Formula; Case; Theory; Remark; Log10 of the equilibrium fractional coverage by the intact molecule, ignoring reactions (250 °C)
bare ruthenium(0001); iodoethane adsorbed, 1.01 nm² cell, gas at 10 Pa; transition-state theory on rev-vdW-DF2//r2SCAN+rVV10; this method missed its lab check on desorption; -0.1
amorphous HfO2 with 6.7 OH per nm²; "HfCl4 adsorbed on a full inhibitor layer of butanethiol (bound by BuSH + OH* → C4H9S* + H2O; 3.3 per nm²), 1.19 nm² cell, gas at 10 Pa"; transition-state theory on rev-vdW-DF2//r2SCAN+rVV10; "not checked against measurements; one patch of a glass that a learned potential made; with estimated vibrations"; -2.4
bare tungsten(110); "bis(cyclopentadienyl)dimethylhafnium adsorbed on a full inhibitor layer of acetylacetone (enol) (bound by Hacac → C5H7O2* + ½ H2; 2.7 per nm²), 1.48 nm² cell, gas at 10 Pa"; transition-state theory on optB88-vdW//r2SCAN+rVV10; "not checked against measurements; with estimated vibrations"; -7.1
amorphous Si3N4 with 4.3 NH2 and 4.3 NH per nm²; "tetrakis(tert-butoxo)hafnium adsorbed on a full inhibitor layer of butanal (bound by butanal → C4H8O*; 0.9 per nm²), 1.16 nm² cell, gas at 10 Pa"; transition-state theory on rev-vdW-DF2//r2SCAN+rVV10; "not checked against measurements; crowded by its periodic images; one patch of a glass that a learned potential made; the slab has a lower form; with estimated vibrations"; -6.1